DFT results

C5H10N2Te2 (No. 15) (at 4 GPa) was studied in LDA, where its CBM effective mass equals 1.17 m₀.